Calculated properties

When W₂V₂S₅Te₃ (Pm) is calculated with DFT (LDA), the density of states N(E) averaged over approximately EF ± 0.4 eV is 0.556 states/eV per atom. We ran DFT (LDA) on titanium monoselenide (Pnma) and found that its density of states N(E) averaged over approximately EF ± 0.4 eV is 0.645 states/eV per atom. When AgCuHgSnSe₄ (Aem2) is calculated with hybrid DFT (HSE06), the calculated band-gap energy is 0.00 eV. When Nb₂CrMn₃Co₆ (C2/m) is calculated with HISS, the net spin moment is 1.59 μB per atom.